Simulation summary

A neutral Mn vacancy in Ag2MnGeS4 (space group I-4) (32-atom cell, from the pure elements) was studied in WC (remark: doubtful: it includes the strain energy of another functional's geometry), where its formation energy equals 2.4 eV.
Within r²SCAN, orthorhombic VFe₂Pd₆ (space group #69) (remark: doubtful) is found to have a lattice constant a of 3.904 Å, a lattice constant b of 11.20 Å, a lattice constant c of 11.74 Å, a density of 10.37 g/cm³, a mean distance to the nearest neighbour of 2.624 Å and a mean distance from Pd to its 12 nearest neighbours of 2.748 Å.
Within r²SCAN, neutral In_{P} in orthorhombic In₅GaP₄Sb₂ (space group #21) (24-atom cell, μ_i = μ_i(pure element)) is found to have a formation energy of 2.1 eV.
Within r2SCAN+SOC, an orthorhombic Ta₂Ge(100) slab (space group #62) (thickness t = 10.2 Å) is found to have a work function of 3.7 eV.
Within HSE, a hexagonal Ti₄InC₂P(112̄0) slab (space group #187) (thickness t = 7.8 Å) (remark: doubtful: it includes the strain energy of another functional's geometry) is found to have a surface energy of 2.3 J/m2.
Si_{As} (site 1 of 2) in tetragonal In₈N₃As₅ (space group #119) (1/10 substitution) was studied in r²SCAN, where its substitution energy equals 1.6 eV.
Within r²SCAN, the (100) surface of LaRu2GeP (space group I4mm) (4.1 Å film) is found to have a work function of 4.1 eV.
Within SOGGA, an orthorhombic PrSn₂(100) slab (space group #65) (thickness t = 4.5 Å) is found to have a net magnetic moment of 1.0 μB/atom.
Within r²SCAN, a tetragonal SrRuZnP(100) slab (space group #129) (thickness t = 11.8 Å) is found to have a surface energy of 0.8 J/m2.
Within r²SCAN, Co_{Mn} in tetragonal Ta₂MnFe (space group #123) (1/8 substitution) is found to have a lattice constant a of 3.056 Å, a lattice constant c of 6.092 Å, a mean distance from the doped site to its 8 nearest neighbours of 2.650 Å and a change in volume per atom of 0.182 %.
HfCo2Ga (space group P63/mmc) was studied in GGA-PBEsol, where its density of states within about 0.4 eV of the Fermi level equals 1.184 states/eV per atom, its shear modulus (Hill average) equals 67.17 GPa, its Young's modulus (Hill average) equals 179.5 GPa, its elastic constant C11 equals 279.3 GPa, its elastic constant C12 equals 146.0 GPa and its elastic constant C13 equals 133.7 GPa.
Within GGA-PBEsol, a (010) slab of Pd₆Cu₅Ge (approximately 13 Å thick, indexed in the unit cell of the ordered structure) is found to have a lattice constant a of 4.208 Å, a lattice constant b of 5.934 Å, a mean distance to the nearest neighbour of 2.532 Å and a height between the outermost atoms of 10.77 Å.
Within GGA-PBEsol, Ir_{Pt} (site 2 of 3) in monoclinic Pt₃Si (1/24 substitution) is found to have a substitution energy of 0.5 eV.
Within GGA-PBEsol, the (010) surface of AgCu6 (space group Immm) (8.7 Å film) is found to have a surface energy of 1.7 J/m2.
a monoclinic YSbS₃(010) slab (space group #11) (thickness t = 10.1 Å) was studied in r²SCAN, where its surface energy equals 0.4 J/m2.
Neutral V_{N} (site 3 of 3) in orthorhombic Nb₄WCr₃N₄ (space group #38) (24-atom host supercell) was studied in r²SCAN, where its mean outward shift of the defect site's first shell of neighbours equals -0.006 Å and its largest shift of a host atom equals 0.063 Å.
Neutral V_{Cd} (site 3 of 6) in rhombohedral MgCd₆Se₆Te (space group #160) (42-atom host supercell) was studied in GGA-PBEsol, where its calculated widest gap near the Fermi level equals 0.455 eV and its calculated gap between filled and empty levels equals 0.000 eV.
Within GGA-PBEsol, a monoclinic Ca₂AlF₈(100) slab (space group #12) (thickness t = 8.8 Å) is found to have a surface energy of 0.6 J/m2.
Within r²SCAN, Ca3Ga2Ge2 (space group Immm) is found to have a formation energy of -0.7 eV/atom.
orthorhombic IrCo₆Ni₅ (space group #71) was studied in GGA-PBEsol, where its net magnetic moment equals 1.1 μB/atom.
Within OFR2, Zr_{Ti} (site 4 of 4) in monoclinic HfTi₄NbN₆ (space group #6) (1/8 substitution) (remark: doubtful: it includes the strain energy of another functional's geometry) is found to have a substitution energy of 0.3 eV.
Within r2SCAN+rVV10, neutral Oᵢ in orthorhombic Fe₆PdNi₅ (space group #65) (36-atom cell, μ_i = μ_i(pure element)) (remark: doubtful) is found to have a formation energy of 0.9 eV.
a hexagonal Zr₂Se(112̄0) slab (space group #194) (thickness t = 3.5 Å) was studied in r2SCAN+SOC, where its density of states within about 0.2 eV of the Fermi level equals 0.796 states/eV per atom.
Neutral Zr_{Sb} (5-fold site) in tetragonal Zr₂PdSb₃ (space group #115) (24-atom host supercell) was studied in r2SCAN-L, where its density of states within about 0.4 eV of the Fermi level equals 0.613 states/eV per atom.